Simulation summary

r2SCAN+D3(BJ) predicts that H_O in dilithium oxide (Li₂O) (Fm3̄m) (1 in 16) has a substitution energy E_sub of 8.23 eV.

LAK predicts that Ge_Si in sodium aluminum silicide (NaAlSi) (P4/nmm) (1 in 8) (remark: doubtful: it includes the strain energy of another functional's geometry) has a substitution energy E_sub of -0.23 eV.